r²SCAN+rVV10 predicts that C8H16HgMnN12S8 (space group I-4) has a formation energy of -0.18 eV per atom.

r2SCAN gives orthorhombic MnPS (space group Pmn2₁, No. 31) a formation energy of -0.54 eV per atom.

r2SCAN predicts that hexagonal Zn₃Pt₂IrZr₃ (space group P6̄2m, No. 189) has a formation energy of -0.81 eV per atom.

r2SCAN gives Ba3Cu2Al7 (space group R-3m) a formation energy of -0.23 eV per atom.

r2SCAN predicts that orthorhombic Cr₂NbSi₆ (space group C222, No. 21) has a formation energy of -0.27 eV per atom.

r²SCAN+rVV10 gives TlInCl2 (space group P4mm) a formation energy of -1.08 eV per atom.

r2SCAN predicts that La2PdIn2 (space group C2/m) has a formation energy of -0.72 eV per atom.

r2SCAN gives orthorhombic Zn₆Pd₅ (space group Immm, No. 71) a formation energy of -0.52 eV per atom.